1. Bi5Sb3Se12 (Pm), +1.8% shear strain between [100] and [010]: HSE06@PBE calculated direct band gap 1.473 eV
2. ordered Ga0.5In1.5O3 (Pm): mBJ calculated direct band gap 3.097 eV
3. LaBiAl2O6 (P-3m1): HSE06@PBE calculated direct band gap 3.857 eV
4. GaTe, free-standing 2D crystal, at the lattice parameters of GaSe: HSE06@PBE calculated direct band gap 2.893 eV